At the transition-state theory on PBEsol level, a single Ir adatom on monolayer MoS2 under 3% of biaxial tension (remark: the same calculation in r2SCAN+rVV10 missed its lab check on barriers; the prefactor is assumed, and may be tenfold off) shows an adatom hop rate per path along the easy diffusion direction at 25 °C of 59 s⁻¹, an adatom hop rate per path along the easy diffusion direction at 100 °C of 12000 s⁻¹, an adatom hop rate per path along the easy diffusion direction at 250 °C of 5.7e+06 s⁻¹ and an adatom hop rate per path along the easy diffusion direction at 400 °C of 1.8e+08 s⁻¹.
At the transition-state theory on PBEsol with r2SCAN+rVV10's prefactor level, a single Sn atom adsorbed on Cu(111) (remark: the same calculation in r2SCAN+rVV10 missed its lab check on barriers; only a scale, as the barrier is under 3 kT) shows an adatom hop rate per path along the easy diffusion direction at 25 °C of 1.9e+11 s⁻¹, an adatom hop rate per path along the easy diffusion direction at 100 °C of 2.7e+11 s⁻¹, an adatom hop rate per path along the easy diffusion direction at 250 °C of 4.2e+11 s⁻¹ and an adatom hop rate per path along the easy diffusion direction at 400 °C of 5.2e+11 s⁻¹.
At the transition-state theory on PBEsol with r2SCAN+rVV10's prefactor level, a single Cu atom adsorbed on Al(111) (remark: the same calculation in r2SCAN+rVV10 missed its lab check on barriers; only a scale, as the barrier is under 3 kT) shows an adatom hop rate per path along the easy diffusion direction at 25 °C of 9.6e+11 s⁻¹, an adatom hop rate per path along the easy diffusion direction at 100 °C of 1.2e+12 s⁻¹, an adatom hop rate per path along the easy diffusion direction at 250 °C of 1.5e+12 s⁻¹ and an adatom hop rate per path along the easy diffusion direction at 400 °C of 1.7e+12 s⁻¹.
At the transition-state theory on PBEsol with r2SCAN+rVV10's prefactor level, a single Mo adatom on Ag(111) under 3% of biaxial tension (remark: not checked against measurements; only a scale, as the barrier is under 3 kT) shows an adatom hop rate per path along the easy diffusion direction at 25 °C of 3.4e+11 s⁻¹, an adatom hop rate per path along the easy diffusion direction at 100 °C of 4.3e+11 s⁻¹, an adatom hop rate per path along the easy diffusion direction at 250 °C of 5.8e+11 s⁻¹ and an adatom hop rate per path along the easy diffusion direction at 400 °C of 6.9e+11 s⁻¹.
At the transition-state theory on r2SCAN+rVV10 level, a single Sn adatom on bare Si(100), with buckled dimers (p(2×2)) (remark: this method missed its lab check on barriers; the search for paths was incomplete; assumes that the spin changes freely along the path) shows an adatom hop rate per path along the easy diffusion direction at 25 °C of 73000 s⁻¹, an adatom hop rate per path along the easy diffusion direction at 100 °C of 2.4e+06 s⁻¹, an adatom hop rate per path along the easy diffusion direction at 250 °C of 1.2e+08 s⁻¹ and an adatom hop rate per path along the easy diffusion direction at 400 °C of 1.1e+09 s⁻¹.
At the transition-state theory on r2SCAN+rVV10 level, a single germanium atom supported on bare α-Al2O3(0001) (remark: this method missed its lab check on barriers) shows an adatom hop rate per path along the easy diffusion direction at 25 °C of 150000 s⁻¹, an adatom hop rate per path along the easy diffusion direction at 100 °C of 4.1e+06 s⁻¹, an adatom hop rate per path along the easy diffusion direction at 250 °C of 1.8e+08 s⁻¹ and an adatom hop rate per path along the easy diffusion direction at 400 °C of 1.4e+09 s⁻¹.
According to transition-state theory on r2SCAN+rVV10 with RPBE's prefactor, an isolated Ta adatom on Ni(111) under 1.5% biaxial tensile strain (remark: not checked against measurements; only a scale, as the barrier is under 3 kT) has an adatom hop rate per path along the easy diffusion direction at 400 °C of 1.6e+11 s⁻¹.
At the transition-state theory on PBEsol level, a single Mg atom adsorbed on Hf(0001) (remark: the same calculation in r2SCAN+rVV10 missed its lab check on barriers; only a scale, as the barrier is under 3 kT) shows an adatom hop rate per path along the easy diffusion direction at 100 °C of 1.7e+11 s⁻¹, an adatom hop rate per path along the easy diffusion direction at 250 °C of 3.8e+11 s⁻¹ and an adatom hop rate per path along the easy diffusion direction at 400 °C of 5.9e+11 s⁻¹.